Task: estimate the PBEsol on r2SCAN geometries result for the recoil ejection of HfF from the surface of a-HfO2 carrying 6.7 OH nm⁻², 6.7 nm⁻² of which were then replaced by F (Hf at z_top − 3.49 Å (z_top = highest atom), HfF kicked as one unit along the outward normal with its shared ligands, bonded to the surface via 4 Hf-O, 2 Hf-F and 1 F-Hf, A = 1.19 nm², T = 0 K) (remark: not checked against measurements; a learned potential made the glass).
Answer: frozen-fragment dissociation energy for loss of neutral HfF 21.36 eV

Q: What does PBEsol on r2SCAN geometries give for the recoil ejection of F from the surface of Cl/Si(111) (initially one Cl atop each surface Si) with 2.6 × 10¹⁴ cm⁻² of the Cl replaced by F (F bonded to 1 surface Si atom and 0.45 Å lower than the highest atom, initial velocity along the outward normal, 1.15 nm² supercell, T = 0 K) (remark: the same calculation in r2SCAN missed its lab check on differences between elements' cohesive energies)?
A: The single-point removal energy of neutral F with no geometry optimization is 6.09 eV.

Task: estimate the RPBE on r2SCAN geometries result for the recoil ejection of SO2 from the surface of monolayer of MoS2, then modified (S replaced by 2 O: 5.7 per nm²) (center-of-mass impulse on SO2 along the outward normal, with its S atom 0.71 Å below the highest atom and 2 S-O bonds to the substrate, cell area 1.40 nm², T = 0 K) (remark: not checked against measurements).
Answer: frozen-fragment dissociation energy for loss of neutral SO2 2.72 eV

Task: estimate the r2SCAN+rVV10 on r2SCAN geometries result for the recoil ejection of H from the surface of clean Cu(111) + 27.3 H/nm² (topmost H, bonded to 3 Cu atoms of the slab, initial velocity along the outward normal, 0.66 nm² supercell, T = 0 K) (remark: the same calculation in r2SCAN missed its lab check on differences between elements' cohesive energies).
Answer: single-point removal energy of neutral H with no geometry optimization 2.55 eV